DFT results

Zr4C3P (R-3m), (11-20) slab, thickness t = 8.4 Å
functional: DFT-r2SCAN
workfunction: 3.7 eV

MgPd2Cu, (110)-cut slab, ≈11 Å thick, Cu → Au substitution at the outermost Cu sites
functional: OFR2
workfunction: 4.4 eV

KRhSe2 (R-3m), (11-20) surface, 5.8 Å film
functional: DFT-r2SCAN
workfunction: 3.6 eV

Sc2NiAs, (010)-cut slab, thickness t ≈ 9 Å (ordered-cell indices), Pt substitution at the outermost Ni sites
functional: DFT-PBEsol
workfunction: 4.0 eV

Pd2P (Fm-3m), (111) slab, thickness t = 9.8 Å
functional: r²SCAN+D3(BJ)-ATM
workfunction: 4.3 eV

Hf10Ga6C (P-31m), (10-11) slab, thickness t = 8.7 Å
functional: HISS
workfunction: 3.6 eV

FeNi5 (Cmmm), (010) surface, 20.8 Å film
functional: HSEsol
remark: doubtful
workfunction: 4.3 eV

YbCu2Si2 (I4/mmm), (100) slab, thickness t = 5.9 Å
functional: v2-sregTM
workfunction: 4.3 eV

Nb4W5 (I4/mmm), (100) slab, thickness t = 19.2 Å
functional: DFT (LDA)
workfunction: 3.7 eV

TiCu2Al (Fm-3m), (110) slab, thickness t = 4.2 Å
functional: HISS
workfunction: 4.2 eV

Ir2AuSi2 (I4/mmm), (101) slab, thickness t = 6.9 Å
functional: optB88-vdW
workfunction: 4.4 eV

LaAu2In2 (I4/mmm), (100) slab, thickness t = 8.7 Å
functional: vdW-DF2
workfunction: 3.9 eV